First-principles data

Bi3SbTe6 [R-3m], platinum interstitial defect, alloy with an ordered atomic arrangement by r2SCAN+rVV10 => Pt–Sb nearest-neighbour bond length for charge 0 2.57 Å